Hf-Ni-Cu-Al compound Hf3NiCu2Al3 [P-62m, no. 189] | r2SCAN meta-GGA | heat of formation: -0.55 eV atom⁻¹
barium gold oxide Ba8Au2O [C2/m, no. 12] | r2SCAN+rVV10 | heat of formation: -0.74 eV atom⁻¹
CsBe2(HPO4)(PO4) [P-1, no. 2] | r2SCAN meta-GGA | heat of formation: -2.53 eV atom⁻¹
Ta-Nb-Mo compound TaNbMo2 [F-43m, no. 216] | r2SCAN meta-GGA | heat of formation: -0.09 eV atom⁻¹
nickel aluminum arsenide Ni6AlAs [P4/mmm, no. 123] | r2SCAN meta-GGA | heat of formation: -0.29 eV atom⁻¹
K2PuO4(O2) [C2/m] | r2SCAN meta-GGA | heat of formation: -1.87 eV atom⁻¹
Sr2CuAtO6 [I4/m, no. 87] | r2SCAN+U | heat of formation: -1.70 eV atom⁻¹
V-Ru-Pt compound V4Ru4Pt5 [I4/m, no. 87] | r2SCAN meta-GGA | heat of formation: -0.35 eV atom⁻¹
GdCrON [Pca2_1, no. 29] | r2SCAN meta-GGA | heat of formation: -1.77 eV atom⁻¹
KMgSbTe3 [P2_1/m, no. 11] | r2SCAN+rVV10 | heat of formation: -0.74 eV atom⁻¹
cesium copper scandium sulfide CsCuScS3 [Cmcm, no. 63] | r2SCAN meta-GGA | heat of formation: -1.42 eV atom⁻¹
lead bismuth sulfide PbBi4S7 [Cm, no. 8] | r2SCAN+rVV10 | heat of formation: -0.48 eV atom⁻¹
Cs3PoF8 [I-42m, no. 121] | r2SCAN meta-GGA | heat of formation: -2.60 eV atom⁻¹
potassium copper chromium chloride K3Cu2CrCl9 [C2/m, no. 12] | r2SCAN+U | heat of formation: -1.51 eV atom⁻¹
magnesium indium molybdenum oxide Mg2InMoO6 [P1, no. 1] | r2SCAN+U | heat of formation: -2.38 eV atom⁻¹
Y-Ag-Zn compound Y2AgZn16 [R3m, no. 160] | r2SCAN meta-GGA | heat of formation: -0.28 eV atom⁻¹
LaAg2SbSe4 [Imma, no. 74] | r2SCAN+rVV10 | heat of formation: -0.81 eV atom⁻¹
lithium thallium mercury fluoride LiTlHgF4 [P2_1/m, no. 11] | r2SCAN+rVV10 | heat of formation: -2.13 eV atom⁻¹
La4NBr5 [C2/m] | r2SCAN+rVV10 | heat of formation: -1.96 eV atom⁻¹
Mo-Pt-Zn compound Mo2Pt9Zn [P4/mmm, no. 123] | r2SCAN meta-GGA | heat of formation: -0.29 eV atom⁻¹
La2Pt4Ge3P [P-4m2, no. 115] | r2SCAN meta-GGA | heat of formation: -1.05 eV atom⁻¹
YCu3Rh4O12 [Im-3] | r2SCAN+U | heat of formation: -1.31 eV atom⁻¹
RaGaAtO6 [P312] | r2SCAN meta-GGA | heat of formation: -1.42 eV atom⁻¹
Fr2PbI2Cl2 [I4/mmm, no. 139] | r2SCAN+rVV10 | heat of formation: -1.65 eV atom⁻¹
C9H10EuN3O9 [P-1, no. 2] | r2SCAN+rVV10 | heat of formation: -0.83 eV atom⁻¹
Ti-Nb-Pd compound Ti6NbPd5 [Immm, no. 71] | r2SCAN meta-GGA | heat of formation: -0.44 eV atom⁻¹
titanium iron boride TiFeB3 [Cmcm, no. 63] | r2SCAN meta-GGA | heat of formation: -0.73 eV atom⁻¹
BaLaMgRuO6 [I-4, no. 82] | r2SCAN meta-GGA | heat of formation: -2.65 eV atom⁻¹
Ti4BTe2 [I4/m, no. 87] | r2SCAN meta-GGA | heat of formation: -0.71 eV atom⁻¹
gadolinium yttrium nitride Gd5YN6 [C2/m, no. 12] | r2SCAN meta-GGA | heat of formation: -1.81 eV atom⁻¹
Cr-Pd-Cu compound CrPd9Cu2 [P4/mmm, no. 123] | r2SCAN meta-GGA | heat of formation: -0.09 eV atom⁻¹
francium thallium yttrium fluoride Fr2TlYF6 [Fm-3m, no. 225] | r2SCAN meta-GGA | heat of formation: -3.32 eV atom⁻¹